Calculated properties

Crystal & Space group & Functional & Result \\
\hline
NbRuTe & R-3m & r²SCAN+rVV10 & volume 22.9 Å³/atom \\
Ni3IrGa4 & I4/mmm & r²SCAN & net magnetic moment 0.05 μB/atom \\
InO(OH) & P2_13 & r²SCAN & quadrupole coupling size (H) 0.122 MHz; highest NQR line (H) 0.092 MHz \\
Zr2CuGa2 & P4/mbm & r²SCAN & mean interband ε2 from 800 to 2500 nm 30 \\